Li(O₂)₄ in R3̄m, (112̄0) facet, half a layer of O termination above LiO₄; r2SCAN+rVV10; direction-averaged surface stress (tensile positive) 0.2 N/m
Y₃AlO₆ in Cmc2₁, O vacancy (VO), site multiplicity 8, Wyckoff letter b, coordinates 0.16, 0.02, 0.27; DD-RSH-CAM (remark: further charges may be stable); (-1/-2) CTL above the VBM 7.05 eV; (-1/-2) CTL below the CBM 0.46 eV